Relaxed structures from a DFT study of NF3 adsorbed on bare GaAs(110)

They can include metastable forms and reference structures, such as a clean host or a free molecule. Learned potentials proposed many of the starting structures, and made any amorphous part.

A slab (As30F3Ga30N), relaxed in r2SCAN+rVV10 with the first 24 atoms held:
64
Lattice="11.9803 0 0 0 11.2952 0 0 0 25" pbc="T T F"
As 1.997 1.584 5
As 5.99 1.583 5.001
As 9.984 1.584 5
As 1.997 7.231 5
As 5.99 7.231 5
As 9.984 7.231 5
Ga 0 0.397 5.671
Ga 3.993 0.396 5.671
Ga 7.987 0.396 5.671
Ga 0 6.044 5.671
Ga 3.993 6.044 5.671
Ga 7.987 6.044 5.671
Ga 1.996 2.787 7.159
Ga 5.99 2.787 7.159
Ga 9.984 2.787 7.159
As 0 4.211 7.239
As 3.993 4.21 7.239
As 7.987 4.21 7.239
Ga 1.997 8.434 7.158
Ga 5.99 8.434 7.159
Ga 9.984 8.434 7.158
As 0 9.858 7.238
As 3.994 9.858 7.238
As 7.987 9.858 7.238
As 1.998 1.428 9.228
As 5.99 1.427 9.23
As 9.985 1.427 9.23
Ga 3.994 5.646 9.232
Ga 7.988 5.649 9.23
Ga 11.978 5.651 9.229
As 1.998 7.081 9.232
As 5.989 7.082 9.232
As 9.983 7.084 9.231
Ga 0.002 11.289 9.234
Ga 3.994 11.286 9.24
Ga 7.987 11.29 9.234
As 3.995 4.202 11.218
As 7.989 4.206 11.217
As 11.978 4.212 11.216
As 0.002 9.858 11.233
As 3.993 9.861 11.243
As 7.985 9.858 11.232
Ga 1.991 2.791 11.291
Ga 5.994 2.782 11.3
Ga 9.984 2.786 11.297
Ga 1.999 8.432 11.307
Ga 5.989 8.433 11.308
Ga 9.984 8.437 11.305
Ga 3.986 0.388 12.836
Ga 7.985 0.401 12.795
Ga 11.977 0.405 12.793
Ga -0.001 6.04 12.787
Ga 3.999 6.032 12.785
Ga 7.997 6.036 12.783
As 1.984 1.611 13.448
As 5.994 1.595 13.461
As 9.981 1.592 13.461
As 2.001 7.215 13.459
As 5.998 7.212 13.457
As 9.986 7.229 13.462
N 3.817 10.519 15.292
F 4.655 9.51 15.691
F 2.584 10.056 15.683
F 4.071 0.204 16.221

A slab (As30F3Ga30N), relaxed in r2SCAN+rVV10 with the first 24 atoms held:
64
Lattice="11.9803 0 0 0 11.2952 0 0 0 25" pbc="T T F"
As 1.997 1.584 5
As 5.99 1.583 5.001
As 9.984 1.584 5
As 1.997 7.231 5
As 5.99 7.231 5
As 9.984 7.231 5
Ga 0 0.397 5.671
Ga 3.993 0.396 5.671
Ga 7.987 0.396 5.671
Ga 0 6.044 5.671
Ga 3.993 6.044 5.671
Ga 7.987 6.044 5.671
Ga 1.996 2.787 7.159
Ga 5.99 2.787 7.159
Ga 9.984 2.787 7.159
As 0 4.211 7.239
As 3.993 4.21 7.239
As 7.987 4.21 7.239
Ga 1.997 8.434 7.158
Ga 5.99 8.434 7.159
Ga 9.984 8.434 7.158
As 0 9.858 7.238
As 3.994 9.858 7.238
As 7.987 9.858 7.238
As 1.997 1.427 9.228
As 5.99 1.428 9.229
As 9.984 1.426 9.229
Ga 3.994 5.646 9.232
Ga 7.987 5.648 9.23
Ga 11.979 5.65 9.229
As 1.998 7.081 9.232
As 5.989 7.082 9.233
As 9.983 7.083 9.23
Ga 0.001 11.289 9.233
Ga 3.994 11.287 9.241
Ga 7.986 11.29 9.233
As 3.994 4.203 11.218
As 7.989 4.208 11.217
As 11.977 4.21 11.216
As 0.002 9.856 11.231
As 3.993 9.863 11.245
As 7.985 9.857 11.23
Ga 1.991 2.789 11.291
Ga 5.994 2.787 11.294
Ga 9.984 2.785 11.294
Ga 2 8.433 11.307
Ga 5.987 8.434 11.309
Ga 9.983 8.435 11.304
Ga -0.001 0.402 12.792
Ga 3.992 0.394 12.834
Ga 7.984 0.401 12.792
Ga 3.996 6.031 12.786
Ga 7.991 6.038 12.784
Ga 11.978 6.038 12.785
As 1.985 1.608 13.449
As 5.998 1.606 13.455
As 9.982 1.588 13.457
As 1.998 7.215 13.457
As 5.993 7.215 13.458
As 9.984 7.226 13.461
N 3.945 10.571 15.301
F 4.959 9.741 15.708
F 2.822 9.888 15.696
F 4.009 0.295 16.22

A slab (As30F3Ga30N), relaxed in r2SCAN+rVV10 with the first 24 atoms held:
64
Lattice="11.9803 0 0 0 11.2952 0 0 0 25" pbc="T T F"
As 1.997 1.584 5
As 5.99 1.583 5.001
As 9.984 1.584 5
As 1.997 7.231 5
As 5.99 7.231 5
As 9.984 7.231 5
Ga 0 0.397 5.671
Ga 3.993 0.396 5.671
Ga 7.987 0.396 5.671
Ga 0 6.044 5.671
Ga 3.993 6.044 5.671
Ga 7.987 6.044 5.671
Ga 1.996 2.787 7.159
Ga 5.99 2.787 7.159
Ga 9.984 2.787 7.159
As 0 4.211 7.239
As 3.993 4.21 7.239
As 7.987 4.21 7.239
Ga 1.997 8.434 7.158
Ga 5.99 8.434 7.159
Ga 9.984 8.434 7.158
As 0 9.858 7.238
As 3.994 9.858 7.238
As 7.987 9.858 7.238
As 1.996 1.433 9.231
As 5.991 1.432 9.232
As 9.984 1.433 9.232
Ga -0.001 5.645 9.234
Ga 3.994 5.645 9.233
Ga 7.987 5.644 9.232
As 1.996 7.078 9.231
As 5.99 7.079 9.231
As 9.983 7.08 9.232
Ga 0 11.293 9.232
Ga 3.993 11.294 9.231
Ga 7.988 11.292 9.233
As -0.001 4.211 11.229
As 3.994 4.211 11.229
As 7.987 4.213 11.223
As 0 9.858 11.225
As 3.993 9.857 11.223
As 7.988 9.857 11.227
Ga 1.996 2.788 11.303
Ga 5.992 2.789 11.302
Ga 9.982 2.789 11.304
Ga 1.996 8.434 11.301
Ga 5.989 8.435 11.302
Ga 9.986 8.434 11.305
Ga 0 0.398 12.79
Ga 3.989 0.395 12.788
Ga 7.989 0.397 12.792
Ga 3.994 6.048 12.794
Ga 7.989 6.036 12.804
Ga 11.979 6.048 12.795
As 1.996 1.585 13.462
As 5.987 1.579 13.458
As 9.985 1.585 13.464
As 1.997 7.235 13.462
As 5.99 7.237 13.459
As 9.984 7.236 13.463
F 8.021 4.336 14.956
N 6.87 4.397 15.776
F 7.082 3.331 16.605
F 7.181 5.46 16.59

A slab (As30F3Ga30N), relaxed in r2SCAN+rVV10 with the first 24 atoms held:
64
Lattice="11.9803 0 0 0 11.2952 0 0 0 25" pbc="T T F"
As 1.997 1.584 5
As 5.99 1.583 5.001
As 9.984 1.584 5
As 1.997 7.231 5
As 5.99 7.231 5
As 9.984 7.231 5
Ga 0 0.397 5.671
Ga 3.993 0.396 5.671
Ga 7.987 0.396 5.671
Ga 0 6.044 5.671
Ga 3.993 6.044 5.671
Ga 7.987 6.044 5.671
Ga 1.996 2.787 7.159
Ga 5.99 2.787 7.159
Ga 9.984 2.787 7.159
As 0 4.211 7.239
As 3.993 4.21 7.239
As 7.987 4.21 7.239
Ga 1.997 8.434 7.158
Ga 5.99 8.434 7.159
Ga 9.984 8.434 7.158
As 0 9.858 7.238
As 3.994 9.858 7.238
As 7.987 9.858 7.238
As 2.001 1.42 9.222
As 5.988 1.427 9.225
As 9.977 1.394 9.214
Ga 4.002 5.638 9.232
Ga 7.991 5.642 9.243
Ga 11.979 5.672 9.217
As 2.011 7.075 9.213
As 5.99 7.081 9.238
As 9.977 7.097 9.249
Ga 0.015 11.291 9.233
Ga 3.999 11.281 9.241
Ga 7.964 11.279 9.24
Ga 9.994 2.808 11.204
As 0.011 4.236 11.201
As 3.993 4.193 11.207
As 11.967 9.841 11.186
As 3.989 9.859 11.245
As 7.986 9.891 11.225
Ga 1.992 2.785 11.269
Ga 5.985 2.759 11.301
As 7.979 4.2 11.253
Ga 1.994 8.407 11.286
Ga 6.014 8.431 11.322
Ga 9.951 8.425 11.359
Ga 3.991 0.42 12.798
Ga 3.992 6.034 12.764
Ga 7.976 6.06 12.817
Ga 11.965 6.068 12.792
Ga 0.492 11.14 13.129
Ga 7.587 11.2 13.232
As 2.002 1.668 13.482
As 5.925 1.657 13.485
As 10.468 2.051 13.529
As 2 7.23 13.451
As 5.966 7.226 13.475
As 9.973 7.236 13.513
N 9.299 0.765 13.882
F 7.335 9.95 14.462
F 0.028 10.27 14.581
F 9.401 0.39 15.236
